DFT results

- PdMg in P4/mmm, No. 123: r2SCAN magnetic moment per atom 0.0 μB per atom
- F-43m GaP(110) on Cmc21 Si2N2O(110): r²SCAN+rVV10 ideal work of separation 0.937 J/m^2, shortest distance across the interface 1.76 Å, interface dipole (ID) -0.184 eV